Calculations on SnWMoS6 (space group No. 8) with GLLB-SC (remark: doubtful) yield an electron band mass of 1.26 m_e.